Calculations on VMoC2 (P4/mmm) with DFT-PBEsol yield a density of states within about 0.2 eV of the Fermi level of 0.569 states/eV per atom and a mean Fermi velocity of 5.326 10⁵ m/s. Calculations on MoW$_{3}$Te$_{8}$ (Pm) (under 2 GPa pressure) with DFT (LDA) yield a density of states within about 0.4 eV of the Fermi level of 0.292 states/eV per atom. With r2SCAN+rVV10, we obtain for Pb$_{4}$SSe$_{3}$ (Pmm2) a volume of 28 Å³/atom. Calculations on Nb$_{2}$W$_{2}$ZrHf (Imm2) with revTPSS yield a density of states within about 0.2 eV of the Fermi level of 0.902 states/eV per atom. With PET-MAD-S 1.6 (machine-learned potential), we obtain for Zr$_{2}$SiGe (Pmmm) (in the Ti$_{2}$SiGe lattice) (remark: without LO-TO splitting) a highest zone-center phonon of 434 cm-1. With DFT-PBEsol, we obtain for CoMnTa$_{6}$C$_{8}$ (C2/m) ((100)-plane biaxial strain: -1%) a lattice constant a of 12.08 Å, a lattice constant b of 4.355 Å, a lattice constant c of 6.286 Å, a density of 13.47 g/cm³, a mean distance to the nearest neighbour of 1.859 Å and a shortest distance from Co to its first shell of neighbours of 2.067 Å. Calculations on cassiterite (stannic oxide) with GW (G0W0@PBE) yield a computed band gap of 2.0 eV. Experiment gives SnO2 (P42/mnm) a band gap of 3.7 eV (n-type). With vdW-DF-cx, we obtain for Ge$_{6}$SiC$_{5}$ (Cm) (under 8 GPa pressure) a density of states within about 0.4 eV of the Fermi level of 0.180 states/eV per atom.